| compound | space group | method | remark | result |
|---|---|---|---|---|
| tetragonal Dy$_{4}$LiS$_{5}$ | I4/m | r²SCAN+rVV10 | - | incompressibility 92 GPa |
| orthorhombic Ca$_{3}$CrN$_{4}$ | Pmn2$_{1}$ | a search for surface states (r²SCAN) | may differ on a face or cut of like energy | calculated extent of unoccupied surface states into the band gap 0.33 eV; calculated intrusion of filled surface bands into the bulk gap 0.35 eV; calculated energy range of the band gap covered by surface states 0.68 eV |